First-principles data

With HSE06 ΔSCF, we obtain for an O atom (bonded to 1 Si at 1.53 Å; 0.0 Å from the defect's centre; 5.5 Å into the amorphous SiO2 from the interface) at an O dangling bond (backed by one Si) (charge -1; 5.5 Å into the amorphous SiO2 from the interface) in a stack of film of SiO$_2$ on (001) Si$_{0.5}$Ge$_{0.5}$ fully strained to Si (remark: atoms' shifts narrowly missed their lab check; one small model of the interface; the alloy is an ordered stand-in) a change in the same atom's O 1s binding energy on introducing the defect of -5.25 eV.

With r2SCAN ΔSCF on r2SCAN+rVV10 geometries, we obtain for an O atom (in O2Ru; bonded to Ru, and to 2 W of the surface) of reacted RuO4 (split into O2Ru (on W) and 2 × O (on W)) on W(110), with half a layer of O in threefold hollows (2×1) (coverage 0.88 per nm²) (remark: its lab check passed, but had no case like this; other products may be lower) a BE(O 1s) relative to the Fermi edge with single-line experimental calibration of 529.98 eV.